DFT results

1. Ti2Ir13Rh [P4_2/mcm, no. 132], middle pair: DFT-r2SCAN density of states within about 0.4 eV of the Fermi level 0.710 states/eV per atom, interaction energy of the pair (negative for attraction) 0.024 eV
2. Fe2Ni7 [P-31m, no. 162], Pd_Ni (next to 6 Fe and 6 Ni), 1/21 substitution: HSEsol (remark: doubtful: the cells may be in different spin or electronic states, so their differences needn't come from the stated change) density of states within about 0.4 eV of the Fermi level 0.296 states/eV per atom, spin polarisation near the Fermi level -39.26 %, net spin moment of the cell 35.69 μB, largest spin moment on one atom 3.308 μB